HSE06 with spin-orbit coupling where it matters, at 300 K gives tetragonal Hg2CdZnS4 [I-42m] a hole density-of-states effective mass (HSE06) of 1.39 mₑ. r²SCAN predicts that K16Na16SiO3(TeO3)15 [P3] has a calculated density of 3.55 g cm⁻³, an E_compound − E_competing phases of 59 meV per atom and an E_coh per atom of 3.78 eV/atom. r²SCAN+rVV10 predicts that Ni4Cu5 [P-3m1] has a calculated density of 9.38 g cm⁻³, an E_compound − E_competing phases of 14 meV per atom, an E_coh per atom of 4.46 eV/atom and a Fermi-level density of states of 0.67 per eV per atom. DD-r²SCANH with spin-orbit coupling predicts that Na3Sr3GaAs4 [P63mc] has an Eg^dir − Eg (DD-r2SCANH) of 0.00 eV.